Task: estimate the DFT (r2SCAN) result for Bi6 O20 P4 Pb1 in P-1.
Answer: average net Bader charge per Pb atom 1.52 e, average net Bader charge per Bi atom 2.06 e, average net Bader charge per P atom 3.86 e and average net Bader charge per O atom -1.47 e